Computed values

compound & case & method & remark & C 1s binding energy (referenced to the vacuum level of the adsorbate-free surface, calibrated to one measured line) [eV] \\
\hline
amorphous SiO$_2$ after drying, with 1.4 free OH/nm² and exposed, strained Si centers & C atom (bonded to 3 H and O; one of 4 alike) of intact adsorbed Hf(OMe)4, surface coverage 0.69 nm⁻² & HSE06 ΔSCF on r2SCAN+rVV10 geometries & its lab check passed, but had no case like this; one small patch, and a learned potential made the glass; the surface is metastable, as it has a lower form; at best metastable, as a reacted form is lower & 292.83 \\